First-principles data

| crystal | symmetry | theory | volume [Å³/atom] |
|---|---|---|---|
| TaNi2Be3 | P6/mmm | r2SCAN | 10.4 |